Task: estimate the r2SCAN result for CePm2SmN4 (P2/m).
Answer: μ_tot (excl. Pm 4f and Sm 4f moments) 0.48 μB per formula unit, μ₀M without Pm and Sm 4f moments 0.043 T and P(EF) (%) without the 4f moments of Pm and Sm 71